Simulation summary

| Compound | Space group | System | Functional | Remark | Semilocal electron affinity [eV] | Semilocal ionisation energy [eV] |
|---|---|---|---|---|---|---|
| GaCl<sub>3</sub> (001) surface | Cmce | - | r²SCAN+rVV10 | about 0.4 eV more on a face of like energy | 3.73 | 8.13 |
| OsDy<sub>6</sub>O<sub>12</sub> (0001) surface | R-3 | - | r²SCAN+rVV10 | 4f levels left out | 4.77 | 4.96 |
| CaSnF6 | P21/c | (001) surface | r²SCAN+rVV10 | - | 4.26 | 10.65 |
| Al<sub>7</sub>RbO<sub>2</sub>N<sub>6</sub> (010) surface | Cmc2<sub>1</sub> | - | r²SCAN+rVV10 | - | -2.67 | 1.39 |